Computed values

Task: estimate the r2SCANh result for P2 Se6 Ti1 in R3, rhombohedral.
Answer: magnetic moment per atom 0.00 μB/atom